When AgTa₂S₄ (#164) is calculated with r2SCAN+rVV10, the spectral width of the indefinite-permittivity range is 0.58 eV and the absorptive part ε_2 of the interband dielectric function averaged from 800 to 2500 nm is 0.92.